Simulation summary

Formula; Symmetry; Case; Theory; Remark; Result; expt.
CdSn2CuO4; P4mm; at 3 GPa; r²SCAN; doubtful; density of electronic states g(E) within roughly 0.2 eV on either side of the Fermi level 0.118 states/eV per atom; -
strontium hydride (SrH₂); Fm3̄m; -; PET-OMat-S (machine-learned potential); without LO-TO splitting; highest-frequency Γ mode without LO–TO splitting 850 cm^-1; -
ZrMn₉O₁₅; Cm; -; PBE+U; -; largest local magnetic moment (spin contribution) 4.640 μB; -
w-aluminum nitride; -; -; GW (G0W0 from PBE); -; calculated energy band gap 5.62 eV; band gap 6.2 eV (adamantine, 300 K)